Calculations on TaNbB4 (Immm) with N12 (remark: doubtful: it includes the strain energy of another functional's geometry) yield a relative energy E_rel (reference: P6/mmm ordering) of -1.375 meV per atom.